{"formula": "Ni₃Sn₄", "sg": "R3̄m, no. 166", "xc": "DFT (r2SCAN)", "unscreened free-carrier plasma energy ħω_p [eV]": 6.18, "lowest bare plasma energy over all polarisations [eV]": 4.55, "lowest-energy plasmon [eV]": 15.18, "solar absorptance of an opaque sample [%]": 38, "light transmittance τ_v of a 10 nm layer [%]": 20, "hyperbolic spectral bandwidth Δ(ħω) [eV]": 0.00}
{"formula": "ScZr3", "sg": "P63/mmc", "xc": "DFT (r2SCAN)", "unscreened free-carrier plasma energy ħω_p [eV]": 3.17, "lowest bare plasma energy over all polarisations [eV]": 3.10, "lowest-energy plasmon [eV]": 9.17, "solar absorptance of an opaque sample [%]": 39, "light transmittance τ_v of a 10 nm layer [%]": 17, "hyperbolic spectral bandwidth Δ(ħω) [eV]": 0.00}
{"formula": "VIr3", "sg": "Pmmn", "xc": "DFT (r2SCAN)", "unscreened free-carrier plasma energy ħω_p [eV]": 4.30, "lowest bare plasma energy over all polarisations [eV]": 3.83, "solar absorptance of an opaque sample [%]": 35, "light transmittance τ_v of a 10 nm layer [%]": 7, "hyperbolic spectral bandwidth Δ(ħω) [eV]": 0.00, "average interband dielectric loss factor ε″ over the 800–2500 nm band": 45}
{"formula": "Ba₂BiRh₄Sb₃", "sg": "P4̄m2, no. 115", "xc": "DFT (r2SCAN)", "unscreened free-carrier plasma energy ħω_p [eV]": 3.72, "lowest bare plasma energy over all polarisations [eV]": 1.84, "lowest-energy plasmon [eV]": 12.68, "−ε′/ε″ (633 nm)": 0.16, "solar absorptance of an opaque sample [%]": 44, "light transmittance τ_v of a 10 nm layer [%]": 41}
{"formula": "In₄PdPt₃", "sg": "R3, no. 146", "xc": "DFT (r2SCAN)", "unscreened free-carrier plasma energy ħω_p [eV]": 4.21, "lowest bare plasma energy over all polarisations [eV]": 4.05, "lowest-energy plasmon [eV]": 11.64, "−ε′/ε″ (633 nm)": 0.24, "solar absorptance of an opaque sample [%]": 39, "light transmittance τ_v of a 10 nm layer [%]": 21}
{"formula": "Fe2B3", "sg": "P63/mmc", "xc": "DFT (r2SCAN)", "unscreened free-carrier plasma energy ħω_p [eV]": 3.23, "lowest-energy plasmon [eV]": 11.47, "solar absorptance of an opaque sample [%]": 52, "light transmittance τ_v of a 10 nm layer [%]": 24, "average interband dielectric loss factor ε″ over the 800–2500 nm band": 21}
{"formula": "Fe₄MoV₅", "sg": "P4/mmm, no. 123", "xc": "DFT (r2SCAN)", "unscreened free-carrier plasma energy ħω_p [eV]": 4.34, "lowest bare plasma energy over all polarisations [eV]": 3.34, "lowest-energy plasmon [eV]": 15.08, "solar absorptance of an opaque sample [%]": 40, "light transmittance τ_v of a 10 nm layer [%]": 18, "hyperbolic spectral bandwidth Δ(ħω) [eV]": 0.00}
{"formula": "C₂GaMo₄Sn", "sg": "P6̄m2, no. 187", "xc": "DFT (r2SCAN)", "unscreened free-carrier plasma energy ħω_p [eV]": 4.78, "lowest bare plasma energy over all polarisations [eV]": 3.42, "lowest-energy plasmon [eV]": 19.48, "−ε′/ε″ (633 nm)": 0.30, "solar absorptance of an opaque sample [%]": 41, "light transmittance τ_v of a 10 nm layer [%]": 28}
{"formula": "CaMgPt2", "sg": "Pmmm", "xc": "DFT (r2SCAN)", "unscreened free-carrier plasma energy ħω_p [eV]": 6.20, "lowest bare plasma energy over all polarisations [eV]": 5.13, "lowest-energy plasmon [eV]": 10.11, "−ε′/ε″ (633 nm)": 0.90, "solar absorptance of an opaque sample [%]": 30, "light transmittance τ_v of a 10 nm layer [%]": 30}
{"formula": "Ni2Pt3Ag", "sg": "P4/mmm", "xc": "DFT (r2SCAN)", "unscreened free-carrier plasma energy ħω_p [eV]": 6.24, "lowest bare plasma energy over all polarisations [eV]": 5.02, "−ε′/ε″ (633 nm)": 0.60, "solar absorptance of an opaque sample [%]": 28, "light transmittance τ_v of a 10 nm layer [%]": 20, "hyperbolic spectral bandwidth Δ(ħω) [eV]": 0.00}
{"formula": "Ag₃Ba₂Bi₄Sn", "sg": "P4̄m2, no. 115", "xc": "r²SCAN+rVV10", "unscreened free-carrier plasma energy ħω_p [eV]": 3.98, "lowest bare plasma energy over all polarisations [eV]": 0.84, "lowest-energy plasmon [eV]": 10.60, "solar absorptance of an opaque sample [%]": 46, "light transmittance τ_v of a 10 nm layer [%]": 24, "hyperbolic spectral bandwidth Δ(ħω) [eV]": 0.49}
{"formula": "ScMgZn4", "sg": "P6/mmm", "xc": "DFT (r2SCAN)", "unscreened free-carrier plasma energy ħω_p [eV]": 5.99, "lowest bare plasma energy over all polarisations [eV]": 5.58, "lowest-energy plasmon [eV]": 13.36, "−ε′/ε″ (633 nm)": 0.21, "solar absorptance of an opaque sample [%]": 38, "light transmittance τ_v of a 10 nm layer [%]": 31}
{"formula": "Al₃Fe₂Rh", "sg": "P4/mmm, no. 123", "xc": "DFT (r2SCAN)", "unscreened free-carrier plasma energy ħω_p [eV]": 3.20, "lowest-energy plasmon [eV]": 19.67, "−ε′/ε″ (633 nm)": 0.00, "solar absorptance of an opaque sample [%]": 44, "light transmittance τ_v of a 10 nm layer [%]": 28, "average interband dielectric loss factor ε″ over the 800–2500 nm band": 37}
{"formula": "Ag₃Al₄Ca₂Mg", "sg": "P4̄m2, no. 115", "xc": "DFT (r2SCAN)", "unscreened free-carrier plasma energy ħω_p [eV]": 6.17, "lowest bare plasma energy over all polarisations [eV]": 5.55, "lowest-energy plasmon [eV]": 11.97, "−ε′/ε″ (633 nm)": 1.1, "solar absorptance of an opaque sample [%]": 28, "light transmittance τ_v of a 10 nm layer [%]": 44}
{"formula": "Pd₃Pt₃Y₂", "sg": "Pmmm, no. 47", "xc": "DFT (r2SCAN)", "unscreened free-carrier plasma energy ħω_p [eV]": 4.77, "lowest bare plasma energy over all polarisations [eV]": 4.12, "lowest-energy plasmon [eV]": 20.07, "solar absorptance of an opaque sample [%]": 47, "light transmittance τ_v of a 10 nm layer [%]": 15, "hyperbolic spectral bandwidth Δ(ħω) [eV]": 0.00}
{"formula": "NbSn₃", "sg": "Imm2, no. 44", "xc": "DFT (r2SCAN)", "unscreened free-carrier plasma energy ħω_p [eV]": 4.64, "lowest bare plasma energy over all polarisations [eV]": 3.41, "lowest-energy plasmon [eV]": 15.38, "solar absorptance of an opaque sample [%]": 44, "light transmittance τ_v of a 10 nm layer [%]": 15, "hyperbolic spectral bandwidth Δ(ħω) [eV]": 0.07}